| compound | system | theory | remark | log10 of the uptake rate on H-terminated SiGe over that on HfO2 (150 °C) | log10 of the uptake rate on H-terminated SiGe over that on HfO2 (250 °C) | log10 of the uptake rate on H-terminated SiGe over that on HfO2 (350 °C) |
|---|---|---|---|---|---|---|
| Si0.5Ge0.5(100)-(2×1), with one H on each dimer atom versus amorphous HfO2 with 6.7 OH per nm² | initial uptake of tetrakis(dimethylamido)hafnium with no inhibitor, precursor partial pressure 10 Pa | transition-state theory on ωB97M-V//r2SCAN+rVV10 (no better than guessing on published processes) | r2SCAN+rVV10 missed its lab check on sticking probabilities; first steps on ideal surfaces, not a film's selectivity; one patch of a glass that a learned potential made; this approach missed its lab check on selectivity; uptake on H-terminated SiGe may be too low | -4.4 | -4.8 | -5.0 |